Simulation summary

With transition-state theory on r²SCAN+rVV10, we obtain for the reaction HfI4 → HfI3* + I* at a full inhibitor layer of bis(dimethylamino)dimethylsilane (bound by SiMe2(NMe2)2 → SiC6H17N2* + ½ H2; 1.9 per nm²), less one molecule per cell, on bare (0001) face of ruthenium (at a gas pressure of 10 Pa, in a 1.57 nm² simulation cell) (remark: not checked against measurements; from a constrained structure, not a true saddle; no saddle was found; the product can fall back, so it assumes a further step that takes 1 s; with estimated vibrations) a log₁₀ of the net reaction rate per surface site (s⁻¹) at 150 °C, side reactions ignored of 2.3, a log₁₀ of the net reaction rate per surface site (s⁻¹) at 250 °C, side reactions ignored of 2.0 and a log₁₀ of the net reaction rate per surface site (s⁻¹) at 350 °C, side reactions ignored of 1.8. With transition-state theory on rev-vdW-DF2//r²SCAN+rVV10, we obtain for the reaction ZrCp(NMe2)3 → Zr(C5H5)(NMe2)2* + NMe2* (ZrCp(NMe2)3 = (cyclopentadienyl)tris(dimethylamido)zirconium) on clean TiN(100) surface (at a gas pressure of 10 Pa, in a 1.16 nm² simulation cell) (remark: this method missed its lab check on sticking probabilities; a higher saddle may lie on the way; a structure isn't fully relaxed; crowded by its periodic images; the product can fall back, so it assumes a further step that takes 1 s) a log₁₀ of the net reaction rate per surface site (s⁻¹) at 150 °C, side reactions ignored of 2.9, a log₁₀ of the net reaction rate per surface site (s⁻¹) at 250 °C, side reactions ignored of 3.0, a log₁₀ of the net reaction rate per surface site (s⁻¹) at 350 °C, side reactions ignored of 0.4 and a log₁₀ of the net reaction rate per surface site (s⁻¹) at 450 °C, side reactions ignored of -2.1. With transition-state theory on HSE06-D3(BJ)//r²SCAN+rVV10, we obtain for the reaction [C7H5O2]* + HfCl4 → Cl* + [C7H5O2]HfCl3* at a full inhibitor layer of benzoic acid (bound by PhCOOH + OH* → C7H5O2* + H2O; 5.0 per nm²) on amorphous HfO2 with 6.7 OH/nm² (at a gas pressure of 10 Pa, in a 1.19 nm² simulation cell) (remark: not checked against measurements; from a constrained structure, not a true saddle; one patch of a glass that a learned potential made; the final products' energy is unknown; with estimated vibrations) a log₁₀ of the net reaction rate per surface site (s⁻¹) at 150 °C, side reactions ignored of -38.0, a log₁₀ of the net reaction rate per surface site (s⁻¹) at 250 °C, side reactions ignored of -31.0 and a log₁₀ of the net reaction rate per surface site (s⁻¹) at 350 °C, side reactions ignored of -26.2. With transition-state theory on optB88-vdW//r²SCAN+rVV10, we obtain for the reaction O-H* + MoO2Cl2 → O-MoO2Cl* + HCl at a full inhibitor layer of phenylphosphonic acid (bound by PhPO3H2 + OH* → PC6H6O3* + H2O; 3.4 per nm²) on amorphous SiO2 with 4.1 OH/nm² (at a gas pressure of 10 Pa, in a 1.45 nm² simulation cell) (remark: not checked against measurements; a higher saddle may lie on the way; a surface atom is drawn up, over an unknown barrier; an unconfirmed saddle; one patch of a glass that a learned potential made; the slab has a lower form; with estimated vibrations) a log₁₀ of the net reaction rate per surface site (s⁻¹) at 250 °C, side reactions ignored of -13.6, a log₁₀ of the net reaction rate per surface site (s⁻¹) at 400 °C, side reactions ignored of -10.7 and a log₁₀ of the net reaction rate per surface site (s⁻¹) at 550 °C, side reactions ignored of -8.9. With transition-state theory on HSE06-D3(BJ)//r²SCAN+rVV10, we obtain for the reaction MoO2(acac)* + H2 → MoHO(OH)(acac)* on amorphous Si3N4 with 4.3 NH2 and 4.3 NH per nm², carrying the product of N-H* + MoO2(acac)2 → N-MoO2(acac)* + Hacac (at a gas pressure of 10 Pa, in a 2.33 nm² simulation cell) (remark: not checked against measurements; its edge-sharing tetrahedra may be unusually reactive; one patch of a glass that a learned potential made; the precursor's own reaction is doubtful; the product can fall back, so it assumes a further step that takes 1 s; the reference surface relaxed to a lower form; the slab has a lower form; with estimated vibrations) a log₁₀ of the net reaction rate per surface site (s⁻¹) at 150 °C, side reactions ignored of -17.4, a log₁₀ of the net reaction rate per surface site (s⁻¹) at 250 °C, side reactions ignored of -16.2, a log₁₀ of the net reaction rate per surface site (s⁻¹) at 350 °C, side reactions ignored of -15.4 and a log₁₀ of the net reaction rate per surface site (s⁻¹) at 450 °C, side reactions ignored of -14.9. Calculations on the reaction Ru(tmm)(CO)3 → Ru(tmm)(CO)2* + CO (Ru(tmm)(CO)3 = tricarbonyl(trimethylenemethane)ruthenium) at a full inhibitor layer of aniline (bound by aniline + OH* → C6H6N* + H2O; 3.3 per nm²), less one molecule per cell, on hydroxylated hexagonal La2O3(0001), with 10.0 OH per nm² (1.20 nm² cell, gas at 10 Pa) with transition-state theory on ωB97M-V//r²SCAN+rVV10 (remark: not checked against measurements; the slab has a lower form; the surface has many forms, and lower ones may exist; with estimated vibrations) yield a log₁₀ of the net reaction rate per surface site (s⁻¹) at 150 °C, side reactions ignored of -11.7, a log₁₀ of the net reaction rate per surface site (s⁻¹) at 250 °C, side reactions ignored of -9.7 and a log₁₀ of the net reaction rate per surface site (s⁻¹) at 350 °C, side reactions ignored of -8.3. Calculations on the reaction [C4H9S]* + Cu(hfac)2 → hfac* + [C4H9S]Cu(hfac) (Cu(hfac)2 = bis(hexafluoroacetylacetonato)copper) at a full inhibitor layer of butanethiol (bound by BuSH → C4H9S* + ½ H2; 6.1 per nm²), less one molecule per cell, on bare Cu(111) (1.48 nm² cell, gas at 10 Pa) with transition-state theory on optB88-vdW//r²SCAN+rVV10 (remark: not checked against measurements; a surface atom is drawn up, over an unknown barrier; from a constrained structure, not a true saddle; the adsorbed precursor is ionized, so this holds only at about one per cell; the separated products may be too high; with estimated vibrations) yield a log₁₀ of the net reaction rate per surface site (s⁻¹) at 150 °C, side reactions ignored of -9.7, a log₁₀ of the net reaction rate per surface site (s⁻¹) at 250 °C, side reactions ignored of -6.1 and a log₁₀ of the net reaction rate per surface site (s⁻¹) at 350 °C, side reactions ignored of -5.2. Calculations on the reaction [C2H5O]* + HfCl4 → Cl* + [C2H5O]HfCl3 at a full inhibitor layer of (3-aminopropyl)triethoxysilane (bound by APTES → SiC7H18NO2* + C2H5O*; 1.3 per nm²) on bare (110) face of tungsten (at a gas pressure of 10 Pa, in a 1.48 nm² simulation cell) with transition-state theory on r²SCAN+rVV10 (remark: not checked against measurements; the reference layer relaxed to a lower form; with estimated vibrations) yield a log₁₀ of the net reaction rate per surface site (s⁻¹) at 150 °C, side reactions ignored of -6.8, a log₁₀ of the net reaction rate per surface site (s⁻¹) at 250 °C, side reactions ignored of -5.8 and a log₁₀ of the net reaction rate per surface site (s⁻¹) at 350 °C, side reactions ignored of -5.1.